Simulation summary

## fifth transition state in the aqueous cleavage of the Zr-O bond of Zr(OH)3-OZr(OH)3 (a cluster model of ZrO2) by HO2⁻ (keeping its O-O bond), 3 further explicit waters, etchant at 1 mol/L, a path on which the metal first binds the new group; at this point: Zr-O breaks
B3LYP-D4/C-PCM results
internuclear distance of the scissile Zr–O bond to the leaving group: 3.104 Å
abs(ν_imag): 95 cm⁻¹

## wurtzite ZnO (P63mc), Sn migration by the interstitial mechanism, path: the lowest for long-range travel within one plane, charge +2
r2SCAN results
remark: a rival form or path lies close; not checked against measurements
pressure derivative of the migration barrier, dE_m/dP: -3.0 Å^3
biaxial strain sensitivity of the activation energy for migration, (001) plane, tension positive: 56 meV/%
(∂E_m/∂ε)_min over orientations, uniaxial stress along [100], tension positive: 0 meV/%
maximum strain derivative of the migration barrier over orientations, uniaxial stress along [100] (tensile strain positive): 44 meV/%

## 4H-carborundum, complex formed by the silicon vacancy and a fluorine interstitial defect, 4H polytype, charge -2, spin 1/2, on the quasi-cubic site of Si, about Cs symmetry, nucleus: Si with 4 C at 1.83 to 1.90 Å, 1.83 Å from the atom with the most spin
r2SCAN on HSE06 geometries results
remark: the isotropic part lacks core polarization
²⁹Si isotropic hyperfine coupling constant: 31.4 MHz
axial spin-dipolar term b of the ²⁹Si A-tensor (A∥ = a_iso + 2b): 1.11 MHz

## clean Ru(0001), reaction [C2H3O2]* + AlMe2(OiPr) → Me* + [C2H3O2]AlMe(OiPr)* (AlMe2(OiPr) = isopropoxodimethylaluminium) at a full inhibitor layer of acetic acid (bound by AcOH → C2H3O2* + ½ H2; 7.6 per nm²), 1.57 nm² supercell, gas pressure 10 Pa
transition-state theory on rev-vdW-DF2//r2SCAN+rVV10 results
remark: not checked against measurements; the product can fall back, so it assumes a further step that takes 1 s; with estimated vibrations
log10 of the net rate per site in s⁻¹ at 150 °C, ignoring competing reactions: -14.7
log10 of the net rate per site in s⁻¹ at 250 °C, ignoring competing reactions: -12.4
log10 of the net rate per site in s⁻¹ at 350 °C, ignoring competing reactions: -11.6

## AlN(10-10) fully covered with Al–NH2 and N–H groups (one adsorbate per top-layer Al or N), band of the scissor of CH2 bonded to C and N (mixed with the antisymmetric deformation of CH3 bonded to C; antisymmetric deformation of CH3 bonded to N; 3 modes per cell) at the reacting site after the step N-H* + Hf(NEtMe)4 → N-Hf(NEtMe)3* + HNEtMe, cell covering 0.9 square nanometres
rev-vdW-DF2 results
remark: not checked against measurements; the product may have lower forms
IR band intensity per simulation cell (electric field along the surface normal): 0.6 km/mol

## amorphous In-Ga-Zn oxide (In:Ga:Zn = 2:2:1), Ga atom (bonded to 5 O; 3.43 Å from the defect) at interstitial H (charge -1; as H on metal; nearest metals Zn at 1.6 Å, In at 2.3 Å, In at 2.6 Å, Ga at 3.4 Å and In at 3.6 Å)
r2SCAN results
remark: not checked against measurements; a learned potential made the glass; usually not the lowest form at this charge; without the cell's charged background, about 0.2 eV higher per unit of positive charge; with the core hole its sign may differ
initial-state contribution to the Ga 1s binding energy shift from the average over Ga atoms in the defect-free film: -0.15 eV
initial-state Ga 1s core-level shift (CLS) from the same atom's binding energy in the pristine structure: -0.05 eV

## bare Ru(0001) vs. methylated a-SiO2 as a SiOCH model (2.8 nm⁻² Si-CH3, 1.4 nm⁻² OH), initial uptake of bis(ethylcyclopentadienyl)ruthenium with no inhibitor, under 10 Pa of precursor
transition-state theory on r2SCAN+rVV10 (no better than guessing on published processes) results
remark: this method missed its lab check on sticking probabilities; first steps on ideal surfaces, not a film's selectivity; one patch of a glass that a learned potential made; the slab may have a lower form; this approach missed its lab check on selectivity; uptake on Ru(0001) may be too high; uptake on SiOCH may be too high
log10 of the relative uptake rate on Ru(0001) versus SiOCH at 250 °C: 18.6
log10 of the relative uptake rate on Ru(0001) versus SiOCH at 350 °C: 15.6

## cleavage of iodine from surface-bound Al(C2H5)3I, with Al(C2H5)3 and I both staying adsorbed, on Al3Ta(110) terminated by aluminum
optB88-vdW//rev-vdW-DF2 results
remark: the same calculation in rev-vdW-DF2 missed its lab check; only an estimate, as no saddle converged
activation energy from the adsorbed reactant: 0.29 eV

## reaction OsOF4(g) + e⁻ → O⁺(g) + OsF4⁻(g) + e⁻
r2SCAN-D4//ωB97X-D3(BJ) results
remark: not checked against measurements
0 K thermochemical threshold energy: 15.06 eV

## interstitial O in non-crystalline In-Ga oxide of metal ratio In:Ga = 3:1, ε_F at the CBM, chemical potential from ½O2, site with a peroxo group for q = 0, binding Ga (1.95 Å) and In (2.22 Å) through one O, Ga (1.93 Å) and In (2.33 Å) through the other
HSE06 (relaxed in HSE06) results
remark: a learned potential made the glass; not checked against measurements, and a related check on crystals missed; one site in one model
E_f (q = 0): 1.07 eV
E_f (q = -1): 0.98 eV
E_f (q = -2): 0.07 eV

## C2H6 adsorbed on bare C54-TiSi2(001), coverage 0.64 per nm², intact
rev-vdW-DF2 results
remark: not checked against measurements; the thin slab distorts; the surface is metastable, as it has a lower form
electronic adsorption energy ΔE_ads, exothermic negative: -0.40 eV

## the aqueous equilibrium [Co(H2O)6]²⁺ + C2H6O7P2²⁻ ⇌ [Co(C2H6O7P2)(H2O)4] + 2 H2O, ligand, in any protonation state: 1-hydroxyethane-1,1-diphosphonate
ωB97M-V/C-PCM//B3LYP-D4 with no outer waters results
remark: the same calculation in ωB97M-V/SMD missed its lab check
log K for binding at 25 °C: 21.5